Computed values

crystal & case & functional & remark & defect level (0/-1) above E$_{V}$ of a-Si$_{3}$N$_{4}$ [eV] \\
\hline
an N dangling bond (backed by two Si) near the interface of SiO2 on Si3N4 & 4.4 Å into the amorphous Si3N4 from interface 1 & DFT (r2SCAN) & one site in one model; the glass itself may hold the carrier; the same calculation in HSE06 missed its lab check & 0.73 \\